Calculated properties

Within rev-vdW-DF2, boron oxide-I (remark: has imaginary modes) is found to have an energy of a Cmc21 structure above this one of 0.002 eV/atom.